Computed values

At the DFT-LDA level, Hf4S5Te3 (P3m1) (remark: doubtful: it includes the strain energy of another functional's geometry) shows a heat of formation of -1.4 eV per atom.
At the DFT-LDA level, trigonal W3TiCN3 (#156) (remark: doubtful: it includes the strain energy of another functional's geometry) shows a heat of formation of -0.7 eV per atom.
At the LAK level, orthorhombic HfAu2K2Te4 (#21) shows a heat of formation of -0.7 eV per atom.
According to DFT (r2SCAN), tetragonal Ti7As (#139) has a heat of formation of -0.2 eV per atom.
At the MACE-MPA-0 (machine-learned potential) level, monoclinic La2C2N4O (#15) shows a heat of formation of -1.4 eV per atom.
At the DFT (r2SCAN) level, monoclinic In2ZnCu2Se5 (#8) shows a heat of formation of -0.6 eV per atom.
According to SCAN, K2CaPbBr6 (Fm-3m) has a heat of formation of -1.8 eV per atom.
According to TM, Ta5Si2C7 (R3m) (remark: doubtful: it includes the strain energy of another functional's geometry) has a heat of formation of 0.7 eV per atom.
According to DFT (r2SCAN), cubic GaCo4U (#216) has a heat of formation of 0.0 eV per atom.
According to SevenNet-0 (machine-learned potential), wolframite-type NbInO4 has a heat of formation of -2.2 eV per atom.
At the r2SCAN+D3(BJ) level, monoclinic C2H8AtN (#12) shows a heat of formation of -0.3 eV per atom.
According to mBEEF, SrAuO2 (P4/mmm) has a heat of formation of -1.6 eV per atom.